DFT results

Compound	Case	Functional	Remark	Trap energy ET − EV for the +1/-1 transition, referenced to the Si valence band [eV]
interstitial H near the HfSiO₄/Si(001) interface	0.1 Å into the Si from interface 1, the upper (001) face of Si against HfSiO4, bonded to 1 O at charge +1, bonded to 1 Si at charge -1	DFT (r2SCAN)	one site in one model; includes a wider rearrangement of the stack; not converged with the cell's size; its depth differs with its charge; the same calculation in HSE06 missed its lab check	0.75